Simulation summary

wurtzite Al0.75Sc0.25N with P on 2.08% of the anion sites, stress-free, one quasi-random Al36Sc12PN47 cell by r2SCAN+rVV10 => mean Bader net atomic charge on aluminum 2.49 e, mean Bader net atomic charge on scandium 1.89 e, mean Bader net atomic charge on nitrogen -2.34 e, mean Bader net atomic charge on phosphorus -2.21 e
Cu in Fm-3m, (5 3 -1) surface, unreconstructed, vicinal to (110) by r2SCAN+rVV10 on rescaled PBEsol geometries (remark: not checked against measurements) => workfunction 4.44 eV
pristine (110) facet of W, ordered monolayer of the thiol C10H5F17S (R-SH → RS* + ½ H2, R = 1H,1H,2H,2H-perfluorodecyl) by optB88-vdW on rev-vdW-DF2 geometries (remark: not checked against measurements; a small difference, which magnifies errors) => reaction energy per additional molecule as coverage goes from 2.36 to 2.83 nm⁻² (negative if favourable) -3.1 eV, reaction energy per additional molecule as coverage goes from 2.83 to 3.54 nm⁻² (negative if favourable) -3.6 eV
non-crystalline SiO2 with 4.1 surface OH groups per square nanometer, reaction O-H* + Ru(EtCp)(NC4H4) → O-Ru(EtCp)* + pyrrole (Ru(EtCp)(NC4H4) = (ethylcyclopentadienyl)(pyrrolyl)ruthenium) at a full inhibitor layer of bis(dimethylamino)dimethylsilane (bound by SiMe2(NMe2)2 + H* → SiC4H12N* + C2H7N; 2.1 per nm²), 1.45 nm² cell by rev-vdW-DF2//r2SCAN+rVV10 (remark: not checked against measurements; one patch of a glass that a learned potential made; the slab has a lower form) => ΔEr for forming the adsorbed products from the non-interacting reactants 0.61 eV, reaction energy including product desorption, relative to the separated reactants 1.33 eV
the gas-phase dissociative ionization e⁻ + CHBr2 → CBr2⁺ + H + 2 e⁻ by CCSD(T)//ωB97X-D3(BJ) (remark: not checked against measurements) => thermochemical threshold Eth(0 K) 12.51 eV
amorphous HfO2 with 6.7 OH per nm², reaction [C2F3O2]* + HfCp(NMe2)3 → NMe2* + [C2F3O2]Hf(C5H5)(NMe2)2* (HfCp(NMe2)3 = (cyclopentadienyl)tris(dimethylamido)hafnium) at a full inhibitor layer of CF3COOH (bound by CF3COOH + OH* → C2O2F3* + H2O; 4.2 per nm²), 1.19 nm² cell, gas at 10 Pa by transition-state theory on rev-vdW-DF2//r2SCAN+rVV10 (remark: not checked against measurements; an unconfirmed saddle; one patch of a glass that a learned potential made; the product can fall back, so it assumes a further step that takes 1 s; with estimated vibrations) => log10(net TOF / s⁻¹) at 150 °C, without competing reactions -18.1, log10(net TOF / s⁻¹) at 250 °C, without competing reactions -18.0, log10(net TOF / s⁻¹) at 350 °C, without competing reactions -18.0
gas-phase electron–AlF2Cl collision process yielding the AlF2⁺ fragment ion, a neutral Cl atom and 2 free electrons by r2SCAN-D4//ωB97X-D3(BJ) (remark: not checked against measurements) => thermochemical threshold Eth(0 K) 13.70 eV
random zinc-blende Cd0.25Zn0.75Te alloy by DFT-r2SCAN => lattice parameter a 6.224 Å, ⟨d(Cd-Te)⟩ 2.813 Å, ⟨d(Te-Zn)⟩ 2.658 Å
CH3C(CH)CH2(ads) → CH3C(CH)CH(ads) + H(ads) on Si-terminated Mo3Si(110) by optB88-vdW//rev-vdW-DF2 (remark: the same calculation in rev-vdW-DF2 missed its lab check) => transition-state energy relative to the adsorbed reactant 0.58 eV
3C-SiC in F-43m, C-site Sc, charge +1, Sc relaxed off the site, like an interstitial beside a vacancy, no free-carrier scattering, 1e20 defects/cm³ by r2SCAN + T-matrix and Boltzmann transport (remark: this method missed its lab check on dopants that give free carriers; the defect's scattering is probably a little low) => mode-averaged phonon-defect scattering rate at 2 THz with only the interatomic force constants (IFCs) perturbed 0.45 ns⁻¹, mode-averaged phonon-defect scattering rate at 3 THz with only the interatomic force constants (IFCs) perturbed 2.7 ns⁻¹, mode-averaged phonon-defect scattering rate at 4 THz with only the interatomic force constants (IFCs) perturbed 11 ns⁻¹, mode-averaged phonon-defect scattering rate at 6 THz with only the interatomic force constants (IFCs) perturbed 200 ns⁻¹, mode-averaged phonon-defect scattering rate at 8 THz with only the interatomic force constants (IFCs) perturbed 230 ns⁻¹, mode-averaged phonon-defect scattering rate at 12 THz with only the interatomic force constants (IFCs) perturbed 200 ns⁻¹
bare amorphous Al2O3, Cl atom (in Cl3Ti; bonded to Ti; Cl-Ti 2.22 Å) of reacted TiCl4 (split into Cl3Ti (on Al and O) and Cl (on Al)), coverage 0.90 per nm² by r2SCAN ΔSCF on r2SCAN+rVV10 geometries (remark: not checked against measurements; one small patch, and a learned potential made the glass; other products may be lower) => ΔBE(Cl 2p3/2) vs. Cl bonded to Ti in TiCl4(g) -1.17 eV, initial-state term of ΔEB(Cl 2p3/2) relative to Cl attached to Ti in TiCl4 gas -0.26 eV, core-hole screening part of the Cl 2p3/2 CLS relative to Cl bonded to Ti in an isolated TiCl4 molecule -0.91 eV
a-Si3N4 with 4.3 NH2/nm² and 4.3 NH/nm², etch step (*N)SiF3 + HF(g) → *NH + SiF4(g) (HF breaking the last Si-N back bond; once the site has reacted with 2 HF; the site also has a dative bond to *NH2), at the Si that starts bonded to F at 1.61, F at 1.61, F at 1.63, N at 1.73 and N at 2.15 Å, whose 1.73 Å bond breaks, 1.16 nm² cell by HSE06-D3(BJ)//r2SCAN+rVV10 (remark: one patch of a glass that a learned potential made; one site of one small amorphous model; the surface is metastable, as it has a lower form) => computed band gap of the thin slab before the reaction step, including surface states 4.64 eV, pre-reaction highest occupied energy level of the slab with respect to vacuum -5.59 eV, vacuum-aligned LUMO level of the starting slab -0.95 eV
surface step AlH(CH3)2Cl* + NiCl* → AlH(CH3)Cl* + Ni(CH3)Cl* on the Al/Ni-terminated (110) face of NiAl by harmonic transition-state theory on r2SCAN+rVV10//rev-vdW-DF2 (remark: the same calculation in rev-vdW-DF2 missed its lab check on barriers; the path may rise further; only an estimate, as no saddle converged) => base-10 logarithm of the per-site forward rate constant in s⁻¹ at 200 °C and unit coverages 8.6, base-10 logarithm of the per-site forward rate constant in s⁻¹ at 300 °C and unit coverages 9.2, base-10 logarithm of the per-site forward rate constant in s⁻¹ at 400 °C and unit coverages 9.7, log10(k_rev/s⁻¹) at 300 °C, per site at unit coverages -1.6
LaNi in Cmcm, r2SCAN structure, axes a < c < b by r2SCAN with spin–orbit coupling + Boltzmann transport with a constant mean free path (remark: the same calculation in r2SCAN missed its lab check; so anisotropic that a polycrystal's value can lie far from the mean) => normal Hall coefficient at 295 K (low field along a, negative for n-type conduction) -2.84 ×10⁻¹⁰ m³/C, low-field Hall coefficient R0 for H ∥ b at T = 295 K -0.169 ×10⁻¹⁰ m³/C, weak-field ordinary Hall constant at 295 K for a c-axis field (positive if hole-like) -0.176 ×10⁻¹⁰ m³/C, low-field ordinary Hall constant at 295 K, averaged over field directions (positive if hole-like) -1.06 ×10⁻¹⁰ m³/C
reaction Ru(acac)2(CO)* → Ru(acac)2* + CO* on Ru/Si-terminated CsCl-type RuSi(110), acac: acetylacetonate by RPBE//rev-vdW-DF2 (remark: this method puts whole depositions too far uphill) => ΔE_rxn (species adsorbed separately) 0.09 eV
pristine molybdenum (110) substrate, Hf atom (bonded to 2 H and 8 C, and to 3 Mo of the surface) of intact adsorbed HfCp2Me2, coverage 0.89 per nm² by PBEsol ΔSCF on r2SCAN+rVV10 geometries (remark: its lab check passed, but had no case like this; partly dissociated, with a bond stretched by over 18%; its calibration, in a metal, may not carry over; at best metastable, as a reacted form is lower; less sure for a transition metal in a compound) => Hf 4f7/2 BE (vs. EF, one-point calibration to experiment) 15.11 eV
gas-phase reaction SiF4 + CH3OH → SiF3OCH3 + HF by PBE0-D3(BJ)//ωB97X-D3(BJ) (remark: the same calculation in ωB97M-V missed its lab check on activation energies) => enthalpy of the singlet transition state relative to the separated reactants at 298 K 71.5 kJ/mol
cubic diamond (C), Co at an interstitial site, charge -1 by DFT-r2SCAN => d_Co–C (3 nearest C) 1.74 Å, radial force constant kr between Co and each of its 3 nearest C neighbours 25.2 eV/Å², 4th to 6th shortest Co–C interatomic distance 1.79 Å, bond-stretching force constant k between Co and its 4th through 6th closest C atoms 20.2 eV/Å², separation between cobalt and its 7th closest neighboring carbon atom 1.99 Å, Co–C stretching force constant for the 7th nearest C atom 11.2 eV/Å²
wurtzite AlN, N-site O paired with Al-site Ge, in its lowest form at each charge by DFT-HSE06 (remark: the pair may not be bound; not checked against measurements) => Ω_rel for q = +2 with EF at the valence-band maximum 1.0 Å³, ΔV_rel (q = +2, EF = EC) 15.0 Å³, dE_f/dε_∥ ((001) biaxial strain, tension positive, charge state +2, EF = E_VBM) 187 meV/%, formation energy strain slope, uniaxial tension ∥ [100], q = +2, EF − E_VBM = 0 66 meV/%
F_O in amorphous In-Zn oxide (In:Zn = 2:1), charge -1, as a fluoride ion, with two electrons trapped near it, with F bonded to In at 2.14 Å, Zn at 2.20 Å, Zn at 2.30 Å, In at 2.41 Å by DFT-r2SCAN (remark: a learned potential made the glass; in a larger cell the conduction band may take its electrons) => highest harmonic frequency from a partial Hessian of the defect atoms only 386 1/cm, net Bader charge of that fluorine atom -0.79 e
formation of C5H5* and SiH3* from cyclo[CH(SiH3)CHCHCHCH]* on IrSi(011) with Si termination (lattice constants b < a < c) by optB88-vdW//rev-vdW-DF2 (remark: the same calculation in rev-vdW-DF2 missed its lab check; a much lower path may exist; it probably has a faster way to split) => transition-state energy relative to the adsorbed reactant 2.21 eV, TS energy vs. gas-phase reactant 0.64 eV
a Ga dangling bond (backed by three N) near the interface of SiO2 on the polar faces of Al0.25Ga0.75N, 0.6 Å into the Al0.25Ga0.75N from interface 1, the metal face, (0001), of Al0.25Ga0.75N against SiO2, total charge 0, reaction: Ga• + H2O → Ga-OH + H by LC-ωPBE (remark: one path at one site in one model; the released atom ends up bonded, not free; an end point may not be fully relaxed; may include a change elsewhere in the stack; the end is hardly a minimum; the reactants have a lower arrangement; the products have a lower arrangement; not checked against measurements) => reaction energy 1.94 eV
otherwise hydrogen-terminated Si(001) 2x1 surface with rebonded SB-type steps, reaction SiH3Cl(g) → SiH3* + Cl* (dissociative adsorption) at the two atoms of the upper terrace's last dimer (bare Si and bare Si), 4.73 nm² cell by HSE06-D3(BJ)//r2SCAN+rVV10 with a ωB97M-V cluster correction (remark: r2SCAN+rVV10 missed its lab check on barriers) => Ea from the adsorbed state 0.18 eV, ETS relative to separated reactants -0.22 eV, energy barrier of the reverse step 2.21 eV, overall barrier height, largest energy difference between any state and a later, higher one 0.18 eV
gaseous TiCl3(NHtBu), name: (tert-butylamido)trichlorotitanium by B2GP-PLYP-D3(BJ)//ωB97X-D3(BJ) (remark: not checked against measurements) => vertical ionisation energy (VIE) 9.57 eV, vertical electron affinity 1.42 eV, EA_adiab 1.95 eV, E(neutral) − E(anion) at the anion's equilibrium geometry 2.30 eV